RhCoPt2 (C2/m), -2% uniaxial strain along [001]
functional: DFT (PBEsol)
net magnetic moment: 0.72 μB per atom

Cd3ZnSe4 (Cm)
functional: DFT (PBEsol)
mean electron effective mass: 0.06 electron masses

matlockite-type lanthanum oxychloride, (100) biaxial strain, ε = +4.5%
functional: WC
remark: doubtful
hole mass (harmonic mean over directions): 1.504 m_e

LiPbAs (P4_2/mmc)
functional: DFT (PBE)
density of states within about 0.2 eV of the Fermi level: 0.220 states/eV per atom
shear modulus (Hill average): 8.03 GPa
Young's modulus (Hill average): 22.27 GPa
elastic constant C11: 59.01 GPa
elastic constant C12: 21.60 GPa
elastic constant C13: 25.15 GPa